When the point defect Pb_{In} (site 1 of 5) in AlAs2In5N4 in P3m1 (1 of 15 replaced) is calculated with DFT-PBEsol, the near-Fermi-level density of states (DOS, window half-width ≈ 0.4 eV) is 0.189 states/eV per atom.

We ran HSE06+D3(BJ) on BrCdSbSr in R-3m and found that its computed widest band gap in the vicinity of the Fermi level is 1.006 eV and its computed electronic gap between occupied and empty levels is 1.006 eV.

When the (100) surface plane of Ge3RuSr in I4mm (t_film = 13.3 Å) is calculated with HISS, the work function Φ is 3.85 eV.

When the neutral point defect Va_{S} (site 1 of 2) in a sheet of SSb2SeTe (20-atom host supercell) is calculated with DFT-PBEsol, the ionization potential (IP) is 4.44 eV.

We ran hybrid DFT (HSE06) on LiRhSe2 in P-3m1 and found that its computed widest band gap in the vicinity of the Fermi level is 1.393 eV and its computed electronic gap between occupied and empty levels is 1.393 eV.

We ran DFT (r2SCAN) on AgAuCs2F6 in I4/mmm and found that its average volume per atom is 18.9 Å3/atom.

When the neutral point defect Va_{Al} in Al2SrTe4 in I422 (28-site supercell, all Δμ = 0 relative to the elemental phases) is calculated with DFT-PBEsol, the formation energy E_f is 3.01 eV.

When the (101) surface plane of In4Sc4Y5 in I4/m (t_film = 13.2 Å) is calculated with hybrid DFT (HSE06), the near-Fermi-level density of states (DOS, window half-width ≈ 0.2 eV) is 0.617 states/eV per atom.

When Zr substituting for Ta (next to 2 Ir and 6 W) in Ta4W3Ir in Pmmm (1 in 16) is calculated with DFT (r2SCAN), the near-Fermi-level density of states (DOS, window half-width ≈ 0.4 eV) is 0.510 states/eV per atom.

We ran DFT (r2SCAN) on the point defect Te_{Se} in Pd3Se2Tl2 in R-3m (1 of 8 replaced) and found that its a-axis length is 5.844 Å, its length of lattice vector c is 15.29 Å, its mean dopant–neighbour distance over the 3 closest atoms is 2.604 Å and its per-atom volume change ΔV/V0 is 1.283 %.

When the neutral point defect Ba_{Sr} in Ag2Ba2Sr in P4/mbm (30-site supercell, all Δμ = 0 relative to the elemental phases) is calculated with SevenNet-l3i5 (machine-learned potential), the formation energy E_f is -0.01 eV.

When Bi substituting for S (site 1 of 3) in wurtzite-stannite Cu2ZnGeS4 in Pmn21 (1 in 16) is calculated with DFT-PBEsol (remark: doubtful: the moment doesn't fit the electron count, so bands are partly filled on this k-mesh), the total spin magnetic moment of the cell is 0.852 Bohr magnetons and the maximum atom-resolved spin moment is 0.154 Bohr magnetons.

We ran r²SCAN+rVV10 on the point defect Ru_{Rh} in I3RhTe6 in R-3c (1 of 4 replaced) and found that its a-axis length is 15.43 Å, its length of lattice vector c is 10.01 Å, its mean dopant–neighbour distance over the 6 closest atoms is 2.665 Å and its per-atom volume change ΔV/V0 is -0.522 %.

When the (110) surface of Ca2LaY in P4mm (5.3 Å film) is calculated with PET-OMat-S (machine-learned potential), the specific surface energy is 0.55 J m⁻².

We ran DFT-PBEsol on Cd2ORb2SSe in P-1 and found that its ΔHf is -1.01 eV/atom.

When the point defect Cd_{Sn} in Ga3Pt4SnSr2 in P-4m2 (1 of 4 replaced) is calculated with DFT (r2SCAN), the substitution energy E_sub is 0.50 eV.